Computed values

- CH<sub>3</sub>CH<sub>2</sub>I adsorbed on Rh(111) with an Cl precoverage of 6.0 nm⁻², in-plane cell area 1.01 nm²: rev-vdW-DF2 nearest surface Rh distance from adsorbate I 2.66 Å, longest C-H bond length in the adsorbate 1.10 Å, adsorbate C–C bond length 1.51 Å, intramolecular C–I bond length of the adsorbed species 2.21 Å